DFT results

Compound  Symmetry  System  Method  Remark  Result
ordered Si$_{0.5}$Sn$_{0.5}$  R-3m, #166  -  PET-OMat-S (machine-learned potential)  -  second-order elastic constant C$_{44}$ 21.83 GPa; polycrystalline Poisson's ratio ν (Hill average) 0.312; theoretical Vickers hardness (H$_v$, empirical model) 3.101 GPa; polycrystalline P-wave velocity 4.124 km s⁻¹; shear sound speed (polycrystalline) 2.157 km s⁻¹; Debye temperature from elastic constants 237.7 K
RbZn$_2$BO$_3$Cl$_2$  R32, #155  -  SevenNet-0 (machine-learned potential)  -  softest optical mode frequency at q = 0 (negative if unstable) 24.18 1/cm
Cd3S2Se  P3m1  -  PBEsol  without LO-TO splitting  highest Γ-point phonon frequency 291 1/cm
Mg3Zn2O5  R-3m  -1.5% biaxial strain in the (0001) plane  r2SCAN  -  m$_e$* 0.35 m_e
ordered InAs$_{0.5}$Sb$_{0.5}$  P3m1, #156  -  PBE  -  bulk elastic modulus 41 GPa
Zn2NBr  Pnma  -  PBE  -  E$_{form}$ -0.41 eV atom⁻¹
CsBeNiF6  Imma  -  r2SCAN  -  total magnetic moment per atom 0.00 μ_B/atom
BC8 C  -  +1.2% (110) biaxial strain  Tersoff (force field)  -  strain energy per atom 4.805 meV/atom; average in-plane stress (tensile positive) 11.57 GPa